NbI5 in P-1 by rev-vdW-DF2 (remark: has imaginary modes) → minimum I-Nb distance 2.660 Å
Nb3I8 in R-3m by rev-vdW-DF2 (remark: open d shells are described poorly without a U) → minimum I-Nb distance 2.754 Å, minimum Nb-Nb distance 2.987 Å